Simulation summary

crystal; symmetry; functional; result
Na4CoCr3O8; C2/m; r2SCAN+U; average volume per atom 10.0 A^3/atom
MnIn2GaO6; P1; r2SCAN+U; "Mn 3d orbital occupancy per atom 4.9; occupied Mn 3d band center relative to the valence band maximum -3.66 eV; In 5s orbital occupancy per atom 0.5; occupied In 5s band center relative to the valence band maximum -5.66 eV; In 5p orbital occupancy per atom 0.7; occupied In 5p band center relative to the valence band maximum -4.01 eV"